## La/Al co-doped SrTiO₃ perovskite (1 La replacing Sr and 1 Al replacing Ti per 8 f.u.), one quasi-random structure, cell and atomic positions fully optimized
PBEsol results
remark: not checked against measurements
formation energy relative to 0.875 perovskite SrTiO₃ + 0.125 perovskite LaAlO₃: 18.9 meV per formula unit